With transition-state theory on HSE06-D3(BJ)//r2SCAN+rVV10, we obtain for the reaction O-H* + ZnEt2 → O-ZnEt* + C2H6 (ZnEt2 = diethylzinc) at a full inhibitor layer of aniline (bound by aniline + OH* → C6H6N* + H2O; 4.2 per nm²) on amorphous HfO2 with 6.7 OH/nm² (1.19 nm² periodic slab, gas held at 10 Pa) (remark: not checked against measurements; one patch of a glass that a learned potential made; with estimated vibrations) a common logarithm of the net per-site reaction rate in s⁻¹ at 150 °C, competition from other reactions ignored of -11.6, a common logarithm of the net per-site reaction rate in s⁻¹ at 250 °C, competition from other reactions ignored of -9.7 and a common logarithm of the net per-site reaction rate in s⁻¹ at 350 °C, competition from other reactions ignored of -8.4.
With transition-state theory on optB88-vdW//r2SCAN+rVV10, we obtain for the reaction [C4H11O3Si]H* + Ru(EtCp)2 → [C4H11O3Si]Ru(EtCp)* + EtCpH (Ru(EtCp)2 = bis(ethylcyclopentadienyl)ruthenium) at a full inhibitor layer of butyltrihydroxysilane (bound by Si(nBu)(OH)3 → SiC4H11O3* + ½ H2; 5.4 per nm²) on clean Cu(111) surface (1.48 nm² periodic slab, gas held at 10 Pa) (remark: not checked against measurements; from a constrained structure, not a true saddle; the final products' energy is unknown; the reference layer relaxed to a lower form; with estimated vibrations) a common logarithm of the net per-site reaction rate in s⁻¹ at 150 °C, competition from other reactions ignored of -70.8, a common logarithm of the net per-site reaction rate in s⁻¹ at 250 °C, competition from other reactions ignored of -57.4 and a common logarithm of the net per-site reaction rate in s⁻¹ at 350 °C, competition from other reactions ignored of -48.2.
Calculations on the reaction [C3H4F3S]* + HfCl4 → Cl* + [C3H4F3S]HfCl3 at a full inhibitor layer of CF3C2H4SH (bound by CF3C2H4SH → C3H4SF3* + ½ H2; 5.7 per nm²), less one molecule per cell, on clean Ru(0001) surface (1.57 nm² periodic slab, gas held at 10 Pa) with transition-state theory on rev-vdW-DF2//r2SCAN+rVV10 (remark: not checked against measurements; from a constrained structure, not a true saddle; the products lie above the transition state; the reference layer relaxed to a lower form; the separated products may be too high; the top may be a constrained point on the way into the layer; with estimated vibrations) yield a common logarithm of the net per-site reaction rate in s⁻¹ at 150 °C, competition from other reactions ignored of -7.6, a common logarithm of the net per-site reaction rate in s⁻¹ at 250 °C, competition from other reactions ignored of -6.2 and a common logarithm of the net per-site reaction rate in s⁻¹ at 350 °C, competition from other reactions ignored of -5.2.
With transition-state theory on rev-vdW-DF2//r2SCAN+rVV10, we obtain for the reaction O-[C10H23Si]* + Ru(EtCp)2 → O-Ru(EtCp)* + [C10H23Si]EtCp (Ru(EtCp)2 = bis(ethylcyclopentadienyl)ruthenium) at a full inhibitor layer of (dimethylamino)dimethyl(octyl)silane (bound by SiMe2(nOct)(NMe2) + H* → SiC10H23* + C2H7N; 2.8 per nm²) on amorphous SiO2 with 4.1 OH per nm² (1.45 nm² cell, gas at 10 Pa) (remark: not checked against measurements; a structure isn't fully relaxed; from a constrained structure, not a true saddle; one patch of a glass that a learned potential made; the final products' energy is unknown; the slab has a lower form; with estimated vibrations) a common logarithm of the net per-site reaction rate in s⁻¹ at 150 °C, competition from other reactions ignored of -58.7, a common logarithm of the net per-site reaction rate in s⁻¹ at 250 °C, competition from other reactions ignored of -48.2 and a common logarithm of the net per-site reaction rate in s⁻¹ at 350 °C, competition from other reactions ignored of -40.9.
Calculations on the reaction RuCpEt(CO)2 → Ru(C5H5)(CO)2* + Et* (RuCpEt(CO)2 = dicarbonyl(cyclopentadienyl)(ethyl)ruthenium) at a full inhibitor layer of bis(dimethylamino)dimethylsilane (bound by SiMe2(NMe2)2 → SiC4H12N* + C2H6N*; 1.1 per nm²), less one molecule per cell, on bare TiN(100) surface (1.78 nm² periodic slab, gas held at 10 Pa) with transition-state theory on rev-vdW-DF2//r2SCAN+rVV10 (remark: not checked against measurements; its electronic state is in doubt; the product can fall back, so it assumes a further step that takes 1 s; with estimated vibrations) yield a common logarithm of the net per-site reaction rate in s⁻¹ at 150 °C, competition from other reactions ignored of 0.3, a common logarithm of the net per-site reaction rate in s⁻¹ at 250 °C, competition from other reactions ignored of -0.7 and a common logarithm of the net per-site reaction rate in s⁻¹ at 350 °C, competition from other reactions ignored of -2.8.
With transition-state theory on r2SCAN+rVV10, we obtain for the reaction [C4H9S]* + Mo(cht)(CO)3 → [C4H9S]Mo(cht)(CO)2* + CO (Mo(cht)(CO)3 = tricarbonyl(cycloheptatriene)molybdenum) at a full inhibitor layer of butanethiol (bound by BuSH → C4H9S* + ½ H2; 6.1 per nm²) on clean W(110) surface (1.48 nm² periodic slab, gas held at 10 Pa) (remark: not checked against measurements; from a constrained structure, not a true saddle; its electronic state is in doubt; the final products' energy is unknown; with estimated vibrations) a common logarithm of the net per-site reaction rate in s⁻¹ at 150 °C, competition from other reactions ignored of -91.0, a common logarithm of the net per-site reaction rate in s⁻¹ at 250 °C, competition from other reactions ignored of -74.5 and a common logarithm of the net per-site reaction rate in s⁻¹ at 350 °C, competition from other reactions ignored of -63.3.
Calculations on the reaction O-H* + HfCl4 → O-HfCl3* + HCl at a full inhibitor layer of bis(dimethylamino)dimethylsilane (bound by SiMe2(NMe2)2 + H* → SiC4H12N* + C2H7N; 2.0 per nm²) on a-MoO3 with 4.1 OH/nm² (Mo native oxide model) (1.46 nm² periodic slab, gas held at 10 Pa) with transition-state theory on r2SCAN+rVV10 (remark: not checked against measurements; from a constrained structure, not a true saddle; one patch of a glass that a learned potential made; the products lie above the transition state; the separated products may be too high; the top may be a constrained point on the way into the layer; with estimated vibrations) yield a common logarithm of the net per-site reaction rate in s⁻¹ at 150 °C, competition from other reactions ignored of 3.2, a common logarithm of the net per-site reaction rate in s⁻¹ at 250 °C, competition from other reactions ignored of 3.3 and a common logarithm of the net per-site reaction rate in s⁻¹ at 350 °C, competition from other reactions ignored of 3.2.